Simulation summary

Task: estimate the PBEsol result for Y4Sb3O (P4/nmm).
Answer: formation energy -1.7 eV per atom

Task: estimate the r2SCAN+U+rVV10 result for MgHPO3·H2O (Ama2).
Answer: formation energy -1.9 eV per atom